Simulation summary

amorphous InGaZnO4 quenched at 3 K/ps, O atom (neighbours Ga at 1.87 Å (which has 4 O), Zn at 2.00 Å (4 O), Zn at 2.13 Å (4 O), In at 2.22 Å (6 O); 2.42 Å from the defect) at interstitial H (charge -1; as H on metal; nearest metals Zn at 1.7 Å, Zn at 1.9 Å, In at 2.2 Å, Ga at 2.7 Å and Ga at 3.1 Å) by HSE06 on r2SCAN geometries (remark: such values missed their lab check; a learned potential made the glass; usually not the lowest form at this charge; includes a lasting rearrangement of the glass) => ¹⁷O quadrupole coupling constant (C_Q) -3.48 MHz, asymmetry η_Q of the quadrupole coupling tensor 0.78